Calculated properties

| crystal | case | method | remark | energy to release H to an interstitial site 3.5 Å into amorphous SiO2, Fermi level at the CBM of amorphous La2O3 [eV] |
|---|---|---|---|---|
| V_O with added H near the a-La2O3/a-SiO2 interface | a-La2O3 side of interface 1, d = 0.5 Å | r²SCAN | one site in one model; includes a wider rearrangement of the stack; not checked against measurements | 0.61 |